Calculations on NiAl (P4/mmm) (on the lattice of TiAl) with DFT-PBE yield a magnetic moment of 0.00 μB/atom.
With PBE+U, we obtain for K6TiMn2F18 (P-3m1) a magnetic moment of 0.22 μB/atom.
With r2SCAN+rVV10, we obtain for neodymium manganite (Pm-3m, cubic) (remark: not the ground state) a magnetic moment of 1.40 μB/atom.
Calculations on Mo4AlS8 (F-43m, cubic) with DFT (r2SCAN) (remark: doubtful: the smearing may have much effect on the result) yield a magnetic moment of 0.00 μB/atom.
Calculations on NbMo2ReS8 (P-6m2, hexagonal) with revPBE yield a magnetic moment of 0.03 μB/atom.
Calculations on FeIr6Au (P4/mmm, tetragonal) with DFT-PBEsol yield a magnetic moment of 0.35 μB/atom.
Calculations on CrSbO3 (R3c, rhombohedral) with PBE+U yield a magnetic moment of 0.60 μB/atom.
In experiments on Fe0.5Ni0.5 (alloy, Fm-3m), the saturation moment per atom is 1.56 μB (single crystal, 300 K, disordered, volume magnetization). Calculations on L10 NiFe with DFT (LDA) yield a magnetic moment of 1.59 μB/atom.
Calculations on KTiS2 (R-3m) with WC yield a magnetic moment of 0.22 μB/atom.
Calculations on CoCu2Al (P4/mmm, tetragonal) with DFT (LDA) yield a magnetic moment of 0.29 μB/atom.
With DFT-PBEsol, we obtain for NaFe2As2 (I4/mmm, tetragonal) a magnetic moment of 0.51 μB/atom.
With r2SCAN+rVV10, we obtain for VW3Se4Te4 (P3m1) a magnetic moment of 0.08 μB/atom.